Computed values

F at the Σ3 (111)[1$\bar{1}$0] STGB in bcc W, solute coverage 1.44 atoms/nm²; DFT-PBEsol (remark: the same calculation in r2SCAN missed its lab check); segregation energy from its most stable site in bulk W (negative if bound) (most stable site): -2.79 eV